Formula & Space group & System & Method & Remark & Result \\
\hline
InPbClI$_2$ & Cmcm & isolated sheet, 3 layers & LDA & doubtful & directionally averaged hole effective mass (harmonic mean) 0.848 m0 \\
Tl2HfSe3 & P21/m & sheet, 1 layer & r²SCAN & - & directionally averaged hole effective mass (harmonic mean) 0.404 m0 \\
Au$_3$TaSe$_2$S$_2$ & Cmm2 & - & GGA-PBEsol & - & directionally averaged hole effective mass (harmonic mean) 0.443 m0; Voigt–Reuss–Hill shear modulus 19.51 GPa; E$_{Hill}$ 50.12 GPa; maximum zone-centre phonon frequency ω$_{max}$ of the modelled cell 368.4 cm-1; E$_{mix}$ (ref. Au$_3$TaSe$_4$ and Au$_3$TaS$_4$, both P-43m) -4.704 meV/atom; ν (Hill average) 0.284 \\
CaCu$_2$SiSe$_3$Te & Cm & - & LDA & - & directionally averaged hole effective mass (harmonic mean) 0.542 m0 \\